First-principles data

Task: estimate the r2SCAN meta-GGA result for rhombohedral InTlS2 (R-3m, no. 166).
Answer: average Bader charge of Tl 0.61 e, average Bader charge of In 1.43 e and average Bader charge of S -1.02 e

Task: estimate the r2SCAN meta-GGA result for trigonal Ag2CaSrP2 (P-3m1, no. 164).
Answer: average Bader charge of Sr 1.45 e, average Bader charge of Ca 1.46 e, average Bader charge of Ag -0.21 e and average Bader charge of P -1.24 e